Relaxed structures from a DFT study of these cases:
- bulk polar (Pca21) HfO2; stress-free
- bulk rock-salt TiN; stress-free
- a shorted capacitor of polar (Pca21) HfO2 (001) between Ti-ended TiN(111) electrodes; 8 cation planes thick, rock-salt TiN strained to fit the film, abrupt single-domain model

They can include metastable forms, forms that only their symmetry keeps from distorting, and reference structures, such as a clean host or a free molecule. Many lattices were held, and may come from another functional. Learned potentials proposed many of the starting structures, and made any amorphous part.

A periodic stack of film and electrode (3 F, 48 Hf, 30 N, 93 O and 40 Ti atoms), relaxed in r2SCAN+rVV10 with its third lattice vector free:
214
Lattice="5.2214 0 0 0 15.0354 0 0.8121 -3.9545 30.0292" pbc="T T T"
Hf 5.211 5.073 0.037
Hf 2.601 7.737 0.018
O 3.46 1.065 0.679
O 3.477 11.038 0.701
O 0.858 11.701 0.677
O 0.831 1.72 0.8
O 3.487 6.1 0.764
O 0.881 6.676 0.783
O 1.477 14.13 1.046
O 4.105 3.707 1.133
O 1.496 9.096 1.112
O 4.099 13.692 1.058
O 1.519 4.058 1.201
O 4.123 8.695 1.223
Hf 2.845 0.064 2.403
Hf 0.247 12.735 2.398
Hf 0.254 2.727 2.487
Hf 2.871 5.058 2.476
Hf 0.262 7.719 2.494
Hf 2.883 10.067 2.466
O 1.994 11.76 3.14
O 4.581 1.04 3.169
O 1.987 1.717 3.215
O 4.623 6.04 3.215
O 2.021 6.75 3.209
O 4.607 11.068 3.177
O 3.894 13.722 3.64
O 1.282 14.106 3.639
O 3.908 3.692 3.717
O 1.306 4.095 3.735
O 3.921 8.705 3.733
O 1.311 9.108 3.696
Hf 5.132 0.049 4.94
Hf 2.526 12.749 4.933
Hf 2.519 2.722 4.993
Hf 5.137 5.052 5.006
Hf 2.533 7.733 4.998
Hf 5.137 10.071 4.979
O 3.393 1.028 5.676
O 0.77 1.741 5.687
O 3.39 6.039 5.71
O 0.777 6.755 5.693
O 3.382 11.051 5.659
O 0.781 11.772 5.652
O 4.086 8.703 6.243
O 1.47 9.107 6.233
O 4.086 13.711 6.19
O 1.478 14.12 6.189
O 4.078 3.684 6.255
O 1.469 4.092 6.26
Hf 2.864 0.046 7.471
Hf 0.26 2.724 7.509
Hf 2.871 5.05 7.519
Hf 0.255 7.733 7.505
Hf 2.87 10.07 7.487
Hf 0.258 12.752 7.461
O 4.615 1.022 8.181
O 2.01 1.746 8.201
O 4.621 6.032 8.217
O 2.012 6.757 8.198
O 4.627 11.044 8.164
O 2.011 11.776 8.16
O 1.309 -0.915 8.719
O 3.922 13.71 8.721
O 3.928 3.683 8.786
O 1.315 4.094 8.783
O 3.923 8.699 8.752
O 1.317 9.105 8.754
Hf 5.134 0.044 9.989
Hf 2.518 2.73 10.035
Hf 5.133 5.045 10.043
Hf 2.528 7.736 10.013
Hf 5.135 10.068 9.997
Hf 2.523 12.75 9.98
O 3.381 1.019 10.688
O 0.762 1.749 10.72
O 3.38 6.034 10.737
O 0.771 6.762 10.701
O 3.373 11.037 10.67
O 0.764 11.782 10.658
O 4.075 -1.324 11.242
O 1.465 -0.915 11.233
O 4.072 3.682 11.318
O 1.467 4.099 11.311
O 4.078 8.697 11.261
O 1.465 9.105 11.277
Hf 2.859 0.039 12.501
Hf 5.471 7.734 12.515
Hf 2.877 10.073 12.506
Hf 5.48 12.752 12.491
Hf 5.485 2.71 12.558
Hf 2.881 5.06 12.567
O 2.019 11.781 13.142
O 4.598 1.011 13.227
O 2.03 1.759 13.215
O 4.656 6.015 13.227
O 2.003 6.778 13.234
O 4.646 11.023 13.157
O 1.308 -0.917 13.746
O 3.91 -1.347 13.759
O 1.342 4.121 13.836
O 3.932 8.695 13.777
O 1.305 9.113 13.813
O 3.958 3.661 13.861
Hf 5.087 -0.049 15.038
Hf 2.504 7.826 15.021
Hf 5.12 10.13 15.031
Hf 2.491 12.717 15.014
Hf 2.482 2.728 15.073
Hf 5.111 5.012 15.092
O 0.82 1.643 15.635
O 3.464 6.125 15.598
O 3.331 10.971 15.614
O 0.718 11.838 15.642
O 3.529 1.213 15.907
O 1.016 6.519 15.983
O 1.462 -0.863 16.234
O 3.94 -1.342 16.298
O 4.057 8.65 16.316
O 1.255 3.915 16.385
O 1.422 9.069 16.406
O 3.878 3.804 16.45
Hf 2.484 5.286 17.216
Hf 5.066 2.285 17.34
Hf 5.528 -1.914 17.579
Hf 2.844 0.007 17.625
Hf 2.976 9.941 17.572
Hf 5.451 7.906 17.704
F 4.274 6.157 18.029
F 1.505 11.348 18.02
F 4.109 11.672 18.002
O 1.53 6.397 18.602
O 3.431 1.803 18.682
O 0.657 3.339 18.881
Ti 4.307 0.225 20.024
Ti 1.65 1.791 20.033
Ti 1.6 -1.224 20.13
Ti 4.195 3.246 20.118
Ti 1.557 4.756 20.123
Ti 4.174 6.293 20.143
Ti 4.183 9.187 20.148
Ti 1.559 10.721 20.079
Ti 4.187 12.247 20.077
Ti 1.576 7.768 20.185
N 2.454 -2.772 21.18
N 5.071 -1.288 21.244
N 2.514 0.258 21.206
N 5.104 1.768 21.191
N 2.455 3.279 21.22
N 5.046 4.784 21.237
N 5.053 10.747 21.199
N 2.485 6.25 21.263
N 5.07 7.742 21.339
N 2.444 9.27 21.286
Ti 0.724 -2.784 22.41
Ti 3.341 -1.263 22.404
Ti 0.714 0.267 22.395
Ti 3.341 1.737 22.389
Ti 0.734 3.258 22.413
Ti 3.347 4.762 22.444
Ti 3.33 10.778 22.427
Ti 0.732 6.259 22.476
Ti 3.332 7.769 22.492
Ti 0.699 9.271 22.463
N 1.588 -1.27 23.645
N 4.207 0.235 23.636
N 1.601 1.747 23.627
N 4.193 -2.778 23.664
N 4.213 3.255 23.658
N 1.598 4.766 23.686
N 4.195 6.262 23.712
N 1.592 7.763 23.717
N 4.205 9.266 23.709
N 1.589 10.763 23.681
Ti 2.47 -2.777 24.918
Ti 5.078 -1.273 24.871
Ti 2.451 0.239 24.868
Ti 5.072 1.734 24.881
Ti 2.46 3.259 24.895
Ti 5.087 4.764 24.921
Ti 5.068 10.777 24.937
Ti 2.467 6.256 24.984
Ti 5.084 7.762 24.969
Ti 2.457 9.274 24.955
N 3.362 1.749 26.032
N 0.706 -2.768 26.101
N 3.298 -1.273 26.099
N 5.918 0.234 26.057
N 0.755 3.239 26.067
N 3.33 4.759 26.141
N 3.364 10.751 26.136
N 0.715 6.267 26.154
N 3.315 7.76 26.159
N 0.752 9.277 26.177
Ti 1.635 1.732 27.136
Ti 4.157 -2.774 27.25
Ti 1.479 -1.259 27.229
Ti 4.176 0.23 27.174
Ti 4.249 3.241 27.154
Ti 4.24 9.241 27.245
Ti 1.646 10.819 27.242
Ti 1.545 4.741 27.273
Ti 4.224 6.265 27.308
Ti 1.601 7.769 27.307
O 5.15 1.711 28.336
O 2.536 3.155 28.337
O 2.449 -2.645 28.487
O 4.903 -1.178 28.524
O 2.299 0.215 28.601
O 4.901 4.659 28.633
Hf 3.29 -1.3 29.929
Hf 5.975 -3.859 29.991
Hf 5.959 6.131 29.979
Hf 3.369 8.703 29.98

A periodic stack of film and electrode (3 F, 48 Hf, 30 N, 93 O and 40 Ti atoms), relaxed in r2SCAN+rVV10 with its third lattice vector free:
214
Lattice="5.2214 0 0 0 15.0354 0 0.3446 -4.9196 30.1236" pbc="T T T"
Hf 2.487 7.479 0.013
Hf 5.11 10.037 0.009
O 0.854 1.536 0.741
O 3.411 10.935 0.69
O 3.507 0.943 0.77
O 3.45 5.92 0.763
O 0.867 6.523 0.759
O 0.823 11.599 0.752
O 4.09 3.537 1.122
O 1.475 3.94 1.114
O 4.074 8.518 1.141
O 1.47 8.983 1.154
O 4.086 13.52 1.166
O 1.47 13.997 1.193
Hf 0.235 2.549 2.449
Hf 2.867 -0.098 2.47
Hf 2.837 4.909 2.47
Hf 0.223 7.586 2.467
Hf 2.837 9.917 2.469
Hf 0.236 12.623 2.506
O 4.606 0.886 3.222
O 1.989 1.585 3.192
O 4.581 5.903 3.201
O 1.973 6.589 3.204
O 4.598 10.902 3.165
O 1.989 11.611 3.192
O 3.887 3.542 3.7
O 1.271 3.931 3.697
O 3.888 8.555 3.708
O 1.28 8.947 3.707
O 3.905 13.567 3.725
O 1.298 13.973 3.736
Hf 5.123 -0.097 5.011
Hf 2.506 2.575 4.988
Hf 5.114 4.904 4.985
Hf 2.503 7.578 4.991
Hf 5.115 9.92 4.982
Hf 2.507 12.602 4.997
O 3.365 0.88 5.696
O 0.765 1.599 5.707
O 3.37 5.884 5.699
O 0.754 6.601 5.692
O 3.364 10.892 5.675
O 0.749 11.626 5.675
O 4.065 3.535 6.248
O 1.454 3.949 6.247
O 4.063 8.546 6.236
O 1.448 8.955 6.235
O 4.059 13.562 6.247
O 1.453 13.97 6.252
Hf 2.845 -0.094 7.513
Hf 0.246 2.586 7.52
Hf 2.855 4.902 7.516
Hf 0.234 7.579 7.506
Hf 2.847 9.912 7.496
Hf 0.236 12.601 7.504
O 4.609 0.874 8.19
O 1.991 1.608 8.221
O 4.599 5.879 8.218
O 1.995 6.61 8.192
O 4.602 10.889 8.182
O 1.996 11.625 8.176
O 1.294 -1.065 8.757
O 3.909 3.534 8.789
O 1.299 3.954 8.792
O 3.902 8.544 8.756
O 1.293 8.955 8.757
O 3.906 13.564 8.758
Hf 5.12 -0.098 10.014
Hf 2.503 7.583 10.019
Hf 5.11 9.911 10.008
Hf 2.506 12.599 10.004
Hf 2.5 2.595 10.056
Hf 5.107 4.896 10.055
O 3.355 0.864 10.684
O 0.746 1.607 10.736
O 3.354 5.882 10.745
O 0.74 6.623 10.687
O 3.352 10.886 10.688
O 0.738 11.631 10.668
O 4.056 -1.473 11.268
O 1.442 -1.069 11.259
O 4.053 3.529 11.327
O 1.443 3.962 11.334
O 4.045 8.548 11.269
O 1.441 8.959 11.28
Hf 2.838 -0.104 12.5
Hf 0.224 7.584 12.512
Hf 2.85 9.919 12.525
Hf 0.234 12.578 12.501
Hf 0.261 2.575 12.583
Hf 2.868 4.922 12.598
O 4.594 0.843 13.215
O 2.045 1.624 13.201
O 4.659 5.853 13.211
O 1.973 6.644 13.223
O 4.619 10.864 13.166
O 2.002 11.641 13.152
O 3.883 -1.497 13.789
O 1.292 -1.076 13.774
O 3.901 8.528 13.796
O 1.267 8.967 13.814
O 3.964 3.502 13.853
O 1.346 3.974 13.874
Hf 5.072 -0.211 15.007
Hf 2.441 7.688 15.046
Hf 2.466 12.56 15.032
Hf 2.502 2.592 15.095
Hf 5.084 4.885 15.116
Hf 5.052 9.916 15.069
O 0.843 1.479 15.537
O 3.371 5.939 15.486
O 3.284 10.832 15.595
O 0.708 11.635 15.657
O 3.619 1.076 15.995
O 0.984 6.389 16.059
O 1.36 -1.058 16.316
O 3.94 8.517 16.34
O 3.936 -1.461 16.351
O 3.884 3.661 16.385
O 1.263 3.77 16.414
O 1.28 8.943 16.395
Hf 5.158 2.242 17.274
Hf 2.495 5.209 17.297
Hf 0.219 -2.42 17.547
Hf 2.726 -0.194 17.646
Hf 2.818 9.822 17.648
Hf 5.302 7.619 17.676
O 4.234 5.961 17.949
O 1.578 1.383 18.112
O 4.128 11.264 18.119
O 1.539 11.297 18.447
O 4.16 1.084 18.623
O 2.94 3.989 18.906
Ti 4.042 5.689 19.933
Ti 1.423 -1.88 20.119
Ti 1.342 1.09 20.084
Ti 3.978 2.647 20.113
Ti 1.408 4.123 20.144
Ti 1.373 10.156 20.139
Ti 3.96 11.677 20.061
Ti 4.021 -0.38 20.17
Ti 1.411 7.176 20.176
Ti 3.977 8.648 20.18
N 2.228 2.605 21.219
N 4.83 4.149 21.214
N 2.271 5.63 21.23
N 4.853 10.167 21.216
N 2.268 -3.397 21.256
N 4.878 -1.894 21.266
N 2.266 -0.365 21.281
N 4.88 1.146 21.268
N 4.882 7.135 21.277
N 2.249 8.675 21.282
Ti 0.515 -3.378 22.446
Ti 3.124 -1.877 22.448
Ti 0.519 -0.376 22.447
Ti 0.529 2.621 22.45
Ti 3.118 4.145 22.42
Ti 0.477 5.644 22.437
Ti 3.136 7.133 22.435
Ti 3.114 1.148 22.457
Ti 0.516 8.654 22.463
Ti 3.138 10.155 22.453
N 4.002 -3.367 23.687
N 1.393 -1.878 23.698
N 4.002 -0.38 23.697
N 1.385 1.123 23.69
N 3.988 2.634 23.685
N 1.375 4.141 23.686
N 3.985 5.634 23.681
N 1.386 7.141 23.682
N 3.994 8.643 23.696
N 1.384 10.156 23.694
Ti 2.274 -3.391 24.92
Ti 4.882 1.128 24.918
Ti 2.234 2.638 24.923
Ti 4.837 4.122 24.932
Ti 2.265 5.649 24.909
Ti 4.872 7.128 24.91
Ti 2.249 8.661 24.935
Ti 4.864 10.162 24.922
Ti 4.879 -1.87 24.957
Ti 2.263 -0.386 24.956
N 0.532 -3.388 26.134
N 3.126 -1.878 26.149
N 0.514 -0.379 26.147
N 3.129 1.121 26.125
N 0.522 2.641 26.144
N 0.489 5.653 26.103
N 3.103 7.148 26.113
N 0.503 8.637 26.11
N 3.145 10.133 26.144
N 3.098 4.146 26.164
Ti 3.957 -3.389 27.228
Ti 1.327 1.121 27.239
Ti 3.968 2.553 27.219
Ti 1.36 4.201 27.19
Ti 4.037 8.6 27.193
Ti 1.386 10.169 27.25
Ti 1.408 -1.917 27.29
Ti 4.028 -0.359 27.288
Ti 3.961 5.699 27.28
Ti 1.362 7.139 27.315
O 2.329 -3.463 28.46
O 4.909 1.2 28.484
O 1.228 8.652 28.786
F 3.791 4.084 28.866
F 1.04 3.487 29.054
F 3.702 9.258 29.064
Hf 2.889 -2.388 30.105
Hf 5.478 -0.001 30.075
Hf 2.798 7.632 30.076
Hf 5.507 10.02 30.107
